First-principles data

r2SCAN predicts that L10 PdZn (space group P4/mmm, tetragonal) has a ΔHf of -0.60 eV atom⁻¹.
r2SCAN gives ordered Ca3Mg1.5Zn0.5 (space group P21/m, monoclinic) a ΔHf of -0.07 eV atom⁻¹.
r2SCAN+rVV10 gives Sn4Te3Se (space group Cmmm) a ΔHf of -0.31 eV atom⁻¹.
r2SCAN+rVV10 gives CaMgGeCl6 (space group P42nm, tetragonal) a ΔHf of -1.95 eV atom⁻¹.